{"compound": "HgPb₃Se₂Te₂", "space_group": "No. 65", "system": "-1.2% biaxial strain parallel to (010)", "method": "SevenNet-l3i5 (machine-learned potential)", "strain-induced change in total energy [meV per atom]": 3.353, "average in-plane stress (tensile positive) [GPa]": -1.474}
{"compound": "rhombohedral graphite (C)", "system": "under uniaxial strain of -1% in the [0001] direction", "method": "r2SCAN+rVV10", "strain-induced change in total energy [meV per atom]": 0.191, "uniaxial stress (tension positive) [GPa]": -0.449}
{"compound": "CuAu-ordered GaP₀.₅As₀.₅", "system": "-2% biaxial strain parallel to (001)", "method": "PET-OMat-S (machine-learned potential)", "strain-induced change in total energy [meV per atom]": 6.601, "average in-plane stress (tensile positive) [GPa]": -2.469}
{"compound": "Ca₄Mg₄Si₃Ge", "space_group": "No. 107", "system": "(001) biaxial strain, ε∥ = +1.5%, ε⊥ = 0", "method": "r2SCAN meta-GGA", "strain-induced change in total energy [meV per atom]": 3.730, "average in-plane stress (tensile positive) [GPa]": 1.728}
{"compound": "alpha-PbO2-type SnO2", "space_group": "Pbcn", "system": "-3% biaxial strain in the (100) plane", "method": "rigid-ion Morse (force field)", "strain-induced change in total energy [meV per atom]": 20.83, "average in-plane stress (tensile positive) [GPa]": -9.702}
{"compound": "epsilon-TeI₄", "system": "+2.25% strain along the [001] axis, no transverse cell relaxation", "method": "r2SCAN+D3(BJ)", "strain-induced change in total energy [meV per atom]": 1.074, "uniaxial stress (tension positive) [GPa]": 0.360}
{"compound": "CoNi₃Si₄", "space_group": "No. 26", "system": "-3% biaxial strain parallel to (001)", "method": "SevenNet-l3i5 (machine-learned potential)", "strain-induced change in total energy [meV per atom]": 10.92, "average in-plane stress (tensile positive) [GPa]": -4.750}
{"compound": "SnPb4S2Te3", "space_group": "I4mm", "system": "+0.8% biaxial strain in the (001) plane", "method": "PET-OMAD-S (machine-learned potential)", "strain-induced change in total energy [meV per atom]": 1.463, "average in-plane stress (tensile positive) [GPa]": 0.951}
{"compound": "ordered Si₀.₁₂₅Ge₀.₈₇₅", "space_group": "No. 115", "system": "under uniaxial strain of -1.5% in the [001] direction", "method": "Tersoff (force field)", "strain-induced change in total energy [meV per atom]": 1.800, "uniaxial stress (tension positive) [GPa]": -1.713}
{"compound": "Ta₂Se", "space_group": "No. 129", "system": "(001) biaxial strain, ε∥ = -3%, ε⊥ = 0", "method": "r2SCAN+D3(BJ)", "remark": "doubtful", "strain-induced change in total energy [meV per atom]": 43.98}
{"compound": "InAl3P4", "space_group": "Amm2", "system": "+2% biaxial strain in the (100) plane", "method": "WC", "strain-induced change in total energy [meV per atom]": 8.581, "average in-plane stress (tensile positive) [GPa]": 3.076}
{"compound": "Fe₅Pt₄Ni", "space_group": "No. 123", "system": "under uniaxial strain of -0.75% in the [001] direction", "method": "PET-OMat-S (machine-learned potential)", "strain-induced change in total energy [meV per atom]": 0.414, "uniaxial stress (tension positive) [GPa]": -1.413}